{"compound": "CaFe2P2", "space_group": "I4/mmm", "system": "on the lattice of BaFe2P2", "method": "PW91", "average DOS within approximately ±0.2 eV of the Fermi level [states/eV per atom]": 0.587}